## Al$_2$O$_6$Sr$_3$ [I4/mmm]
GGA-PBEsol results
m$_e$*: 0.55 m0

## K2Ni3S4 [Fddd], (010) surface, 9.9 Å film
HSE06 results
calculated E$_g$: 0.00 eV

## FeGe$_2$ [I4/mcm], Ta at the Ge position (Ta$_\text{Ge}$), 1 in 16
HSE06 results
remark: doubtful: it includes the strain energy of another functional's geometry
ΔE$_{sub}$: 0.16 eV

## N$_2$OZr$_8$ [C2/m], neutral Zr-site vacancy (V$_\text{Zr}$) (12-fold site), 33-atom cell
r²SCAN results
mean radial displacement of the defect's first coordination shell (positive outward): 0.044 Å
largest displacement magnitude among host-lattice atoms: 0.103 Å

## Ag$_2$S$_4$SiZn [Pc], O at the S position (O$_\text{S}$) (site 2 of 4), 1 in 16
PBEsol+D3(BJ) results
calculated width of the largest electronic gap close to E$_F$: 1.725 eV
calculated energy gap between occupied and unoccupied states: 1.725 eV
experiment: undoped Ag2S4SiZn (monoclinic, Pc): band gap = 3.28 eV (direct)

## CoMn$_2$Zn, thin (110)-oriented layer, about 8 Å thick, with Mg for the outermost Zn
GGA-PBEsol results
magnetic moment: 1.78 μB per atom

## NSiZr$_3$ (100) [Cmcm], 3.4 Å film
LDA results
remark: doubtful: it includes the strain energy of another functional's geometry
specific surface energy: 2.22 J/m²

## Zr6N5O [C2/m], (010) surface, 9.7 Å film
BLYP results
remark: doubtful: it includes the strain energy of another functional's geometry
specific surface energy: 2.47 J/m²

## Al$_2$OSc$_6$ [Fm$\bar{3}$m]
HSE06 results
average DOS within approximately ±0.4 eV of the Fermi level: 0.797 states/eV per atom

## GeInS$_3$, Te at the S position (Te$_\text{S}$) in a sheet, 4.17% Te
LDA results
remark: doubtful
E$_{vac}$ − E$_{CBM}$: 4.81 eV

## Ba$_3$Cu$_2$O$_5$ (010) [Immm], 6.1 Å film
HSE12s+SOC results
remark: doubtful: this k-mesh is coarse for a metal
IP: 3.88 eV

## AlCrS$_4$Zn [Imma], Ga at the Al position (Ga$_\text{Al}$), 1 in 4
GGA-PBEsol results
M$_{tot}$ per cell: 12 μB
highest spin magnetic moment among all atomic sites: 2.719 μB

## ThCr2Si2-type Co$_2$RbSe$_2$
r²SCAN+rVV10 results
volume: 21.4 Å³/atom

## NiSi$_2$Sr [R$\bar{3}$m], In at the Si position (In$_\text{Si}$), 1 in 16
r²SCAN+SOC results
remark: doubtful: it includes the strain energy of another functional's geometry
ΔE$_{sub}$: 0.99 eV

## CuGaO$_8$W$_2$ [C2/c], Sn at the Ga position (Sn$_\text{Ga}$), 1 in 4
r²SCAN results
calculated width of the largest electronic gap close to E$_F$: 0.800 eV
calculated energy gap between occupied and unoccupied states: 0.000 eV

## CN$_2$Nb$_2$V [P3m1], S at the C position (S$_\text{C}$) (6-fold site), 1 in 8
GGA-PBEsol results
average DOS within approximately ±0.4 eV of the Fermi level: 0.429 states/eV per atom